Calculated properties

| Formula | Space group | System | Theory | Remark | Result |
|---|---|---|---|---|---|
| 4H-SiC | - | beryllium-germanium pair (Be(Si)–Ge(Si)), 4H polytype, charge -2, on the Si site with 4 C at 1.89 to 1.90 Å, atom: Be with 4 C at 1.87 to 1.92 Å, part of the defect | PBEsol ΔSCF on r2SCAN geometries | such values missed their lab check, which had only other elements | Be 1s core-level binding energy shift relative to substitutional Be on the Si site in charge state -2 -0.07 eV |
| AlN | - | beryllium-yttrium pair (Be(Al)–Y(Al)), charge -1, atom: Be with 4 N at 1.74 to 2.03 Å, part of the defect | r2SCAN ΔSCF | such values missed their lab check, which had only other elements | Be 1s core-level binding energy shift relative to substitutional Be on the Al site in charge state -1 -0.04 eV |
| beta-Ga₂O₃ | C2/m | beryllium-vacancy pair (Be(Ga)–V(O)), charge +1, on the O site with 3 Ga at 1.84 to 1.94 Å and the Ga site with 4 O at 1.84 to 1.87 Å, atom: Be with 3 O at 1.56 to 1.58 Å, part of the defect | HSE06 ΔSCF on r2SCAN geometries | such values missed their lab check, which had only other elements | Be 1s core-level binding energy shift relative to substitutional Be on the Ga site in charge state -1 0.85 eV |